r²SCAN with HSE06 band edges gives a chromium dopant on an aluminum site (CrAl) in chalcopyrite silver aluminum disulfide [I$\bar{4}$2d] a free-to-bound emission linewidth at 300 K (hole capture in charge state -1) of 0.33 eV.

r²SCAN+rVV10 with HSE06 band edges gives Cd on Er's site in CsErCdTe3 [Cmcm] (in the growth that favours it most) (remark: further charges may be stable) a defect formation energy at the valence band maximum (q = +1) of 1.09 eV, a defect formation energy at the valence band maximum (q = 0) of 0.82 eV and a defect formation energy at the valence band maximum (q = -1) of 1.22 eV.

DFT-r2SCAN gives diffusion of interstitial gallium in calcium difluoride [Fm$\bar{3}$m] (fluorite-type, charge state +3) (remark: r2SCAN's barrier changed by -0.60 eV from the smaller supercell to the larger, so it may not be converged in the cell's size) an E$_{mig}$ for 3D diffusion of 1.65 eV.

r²SCAN with HSE06 band edges gives a magnesium dopant on a lanthanum site (MgLa) in La$_{3}$YO$_{6}$ [R$\bar{3}$] (growth conditions most conducive to defect formation) a defect formation energy at the valence band maximum (q = +2) of 1.08 eV, a defect formation energy at the valence band maximum (q = +1) of 1.95 eV, a defect formation energy at the valence band maximum (q = 0) of 2.95 eV and a defect formation energy at the valence band maximum (q = -1) of 4.10 eV.

DFT-HSE06 gives molybdenum on the tellurium site (MoTe) in 2H-molybdenum(IV) telluride [P6$_{3}$/mmc] (remark: further charges may be stable) a zero-phonon transition energy for hole capture by the q = -1 defect of 0.61 eV, an E$_{rel}$ (h⁺ capture at q = -1) of 0.17 eV, an avg. phonon energy (h⁺ capture at q = -1) of 17 meV, a S (Huang–Rhys, lower bound) for h⁺ capture at q = -1 of 10.0, a classical energy barrier for hole capture by multiphonon emission at charge -1 of 0.29 eV and an E$_{em}$ (radiative h⁺ capture, initial charge -1) of 0.44 eV.

r²SCAN with HSE06 band edges gives a dysprosium dopant on a magnesium site (DyMg) in rock salt magnesium monosulfide [Fm$\bar{3}$m] (growth conditions most conducive to defect formation) (remark: further charges may be stable) a defect formation energy at the valence band maximum (q = +1) of -2.46 eV and a defect formation energy at the valence band maximum (q = 0) of 1.12 eV.

r²SCAN+rVV10 gives the (100) surface of AgNbO(SeO3)2 [Cmcm] (ending in Se over O) an E$_{cleav}$ of 39.1 meV/Å^2 and an azimuthally averaged tensile surface stress of 0.2 N/m.

r²SCAN+rVV10 gives PdRhSe$_{4}$ [P2/m] a V/N of 19.7 Å^3/atom.